Calculated properties

LiSb2Te in P-3m1 by r2SCAN, from the optical spectrum => plasma energy of the free electrons 7.33 eV
ThRu2SiC in #63, wavelength: 450, thickness: 10 by PBEsol, from the optical spectrum => plasma energy of the free electrons 2.99 eV